DFT results

With hybrid DFT (HSE06), we obtain for RbCr₂PaO₈ (C2/m) a largest magnitude of the magnetisation integrated over one Cr-centred atomic sphere of 0.74 μ_B.
With hybrid DFT (HSE06), we obtain for Li2CrTc3O8 (R3m) a largest magnitude of the magnetisation integrated over one Cr-centred atomic sphere of 2.48 μ_B and a largest magnitude of the magnetisation integrated over one Tc-centred atomic sphere of 0.45 μ_B.
Calculations on MgRu2O8 (P1) with hybrid DFT (HSE06) yield a largest magnitude of the magnetisation integrated over one Ru-centred atomic sphere of 0.79 μ_B and a largest magnitude of the magnetisation integrated over one O-centred atomic sphere of 0.24 μ_B.
With hybrid DFT (HSE06), we obtain for Ra₂CoMoO₆ (Fm-3m) a largest magnitude of the magnetisation integrated over one Co-centred atomic sphere of 2.68 μ_B.
Calculations on Ag3CdCl6 (P21/c) with hybrid DFT (HSE06) yield a largest magnitude of the magnetisation integrated over one Ag-centred atomic sphere of 0.17 μ_B.
With hybrid DFT (HSE06), we obtain for Na₃Ce₂CdS₆ (C2/m) a largest magnitude of the magnetisation integrated over one Ce-centred atomic sphere of 0.62 μ_B.
With hybrid DFT (HSE06), we obtain for Sr₅Ca₃MnFe₇O₂₄ (Cm) a largest magnitude of the magnetisation integrated over one Fe-centred atomic sphere of 3.62 μ_B and a largest magnitude of the magnetisation integrated over one Mn-centred atomic sphere of 2.83 μ_B.
Calculations on Ba₄PdTaO₈ (Cmmm) with hybrid DFT (HSE06) yield a largest magnitude of the magnetisation integrated over one Pd-centred atomic sphere of 0.64 μ_B.
Calculations on francisite-type BiCu₃O₂(SeO₃)₂Br with hybrid DFT (HSE06) yield a largest magnitude of the magnetisation integrated over one Cu-centred atomic sphere of 0.75 μ_B and a largest magnitude of the magnetisation integrated over one O-centred atomic sphere of 0.19 μ_B.
Calculations on C3H8MnN2O6 (Pna21) with hybrid DFT (HSE06) yield a largest magnitude of the magnetisation integrated over one Mn-centred atomic sphere of 4.29 μ_B.
Calculations on MnScCl5 (C2/c) with hybrid DFT (HSE06) yield a largest magnitude of the magnetisation integrated over one Mn-centred atomic sphere of 4.36 μ_B.
With hybrid DFT (HSE06), we obtain for CaCuV₂O₇ (P2/c) a largest magnitude of the magnetisation integrated over one Cu-centred atomic sphere of 0.75 μ_B.